Calculated properties

Within PBEsol on HSE06 geometries, the magnesium–phosphorus complex (Mg(Ga)–P(N)) in hexagonal GaN (charge 0, spin 1/2, about C3v symmetry, nucleus: Ga with 4 N at 1.93 to 1.98 Å, 4.92 Å from the atom with the most spin, mean of 3 alike) (remark: rough, as it's sensitive to the k-mesh; the isotropic part lacks core polarization) is found to have a gallium-69 contact hyperfine constant of -3.66 MHz and a dipolar hyperfine coupling T(⁶⁹Ga) (A∥ = A_iso + 2T) of 3.58 MHz. The boron–gallium complex (B(Ga)–Ga(As)) in zinc-blende GaAs (charge +1, spin 1/2, about Cs symmetry, nucleus: Ga with 3 As at 2.44 to 2.47 Å and 1 Ga at 2.57 Å, 2.57 Å from the atom with the most spin, mean of 2 alike) was studied in r2SCAN on HSE06 geometries (remark: probably depends on the cell's size; the isotropic part lacks core polarization; in a test radical the isotropic part was over 25% off the all-electron value), where its gallium-69 contact hyperfine constant equals 235 MHz and its dipolar hyperfine coupling T(⁶⁹Ga) (A∥ = A_iso + 2T) equals 40.5 MHz. The boron–gallium complex (B(Mg)–Ga(Mg)) in rock-salt MgO (charge +1, spin 1/2, about Cs symmetry, nucleus: Ga with 6 O at 1.96 to 2.13 Å, part of the defect, 3.47 Å from the atom with the most spin) was studied in r2SCAN on HSE06 geometries (remark: this charge is never the stable one; the isotropic part lacks core polarization; in a test radical the isotropic part was over 25% off the all-electron value), where its gallium-69 contact hyperfine constant equals 17.6 MHz and its dipolar hyperfine coupling T(⁶⁹Ga) (A∥ = A_iso + 2T) equals 0.22 MHz. Within PBEsol on HSE06 geometries, the oxygen–zinc complex (O(P)–Zn(Ga)) in 3C-GaP (charge -1, spin 1/2, about Cs symmetry, nucleus: Ga with 4 P at 2.36 to 2.37 Å, 3.94 Å from the atom with the most spin) (remark: this charge is never the stable one; the isotropic part lacks core polarization) is found to have a gallium-69 contact hyperfine constant of 96.1 MHz and a dipolar hyperfine coupling T(⁶⁹Ga) (A∥ = A_iso + 2T) of 4.22 MHz. Zn on Ga's site next to Zr on Ga's site in β-Ga2O3 in C2/m (charge +1, spin 1/2, on the Ga site with 4 O at a mean 1.84 Å and the Ga site with 6 O at a mean 2.00 Å, about C1 symmetry, nucleus: Ga with 4 O at 1.83 to 1.87 Å, 3.19 Å from the atom with the most spin) was studied in PBEsol on HSE06 geometries (remark: the isotropic part lacks core polarization), where its gallium-69 contact hyperfine constant equals -30.4 MHz and its dipolar hyperfine coupling T(⁶⁹Ga) (A∥ = A_iso + 2T) equals 0.85 MHz. Within PBEsol on HSE06 geometries, the zinc–vacancy complex (Zn(Ga)–V(O)) in InGaZnO4 in #10 (Ga and Zn ordered in rows, charge 0, spin 1/2, on the O site with 2 Ga and 2 Zn at a mean 1.99 Å, about Cs symmetry, nucleus: Ga with 5 O at 1.86 to 2.17 Å, 3.35 Å from the atom with the most spin, mean of 2 alike) (remark: this charge is never the stable one; the isotropic part lacks core polarization) is found to have a gallium-69 contact hyperfine constant of 43.9 MHz and a dipolar hyperfine coupling T(⁶⁹Ga) (A∥ = A_iso + 2T) of 0.77 MHz. F on O's site next to Ga on Al's site in α-Al2O3 in R-3c (charge 0, spin 1/2, about C1 symmetry, nucleus: Ga with 5 O at 1.93 to 2.25 Å, part of the defect and with the most spin) was studied in r2SCAN on HSE06 geometries (remark: this charge is never the stable one; the isotropic part lacks core polarization; in a test radical the isotropic part was over 25% off the all-electron value), where its gallium-69 contact hyperfine constant equals 7482 MHz and its dipolar hyperfine coupling T(⁶⁹Ga) (A∥ = A_iso + 2T) equals 55.4 MHz.